crystal; space group; system; functional; result
CaCu2Al; R-3m; -; WC; "average DOS within approximately ±0.2 eV of the Fermi level 0.452 states/eV per atom; Fermi-surface average of vF 7.239 10⁵ m/s"
orthorhombic MgZn5S6; C222; -; DFT (r2SCAN); "a 5.431 Å; b lattice parameter 16.30 Å; c-axis lattice parameter 5.429 Å; ρ 3.756 g/cm³; average nearest-neighbor distance ⟨dNN⟩ 2.344 Å; shortest Mg–X distance (X in the first shell) 2.421 Å"
La7YO12; Pm; at 6 GPa; DFT (r2SCAN); "longest Y bond length in the first coordination shell 2.595 Å; volumetric change -4.584 %"
zircon-type scandium orthovanadate; I4_1/amd; -3.6% uniaxial strain along [001]; DFT (PBEsol); "optical transition energy (median) 6.414 eV; strain energy 13.27 meV/atom; uniaxial stress (tension positive) -10.33 GPa"
hexagonal SrAg4Zn; P-6m2; +1% biaxial strain in the (0001) plane; r2SCAN+SOC; "strain energy 1.304 meV/atom; average in-plane stress (tensile positive) 1.004 GPa"
monoclinic C16H10ZnN4S4; C2; +2% biaxial strain in the (010) plane; HSE06+D3(BJ); calculated band gap 3.58 eV
Pd2Rh2Cu; Cmcm; -; DFT (PBEsol); volume 13.5 A^3/atom
Ge2Hg2STe3; P4/mmm; on the lattice of Ge2Sn2STe3; hybrid DFT (HSE06); calculated band gap 0.00 eV